We ran WC on a (0 1 0)-oriented surface of WNb (Cmme) (6.9 Å thick layer) and found that its calculated band gap is 0.00 eV.

When AuGaAl (I-4m2) (under +4.5% of biaxial strain in the (001) plane) is calculated with GGA-PBE, the density of states within about 0.4 eV of the Fermi level is 0.315 states/eV per atom.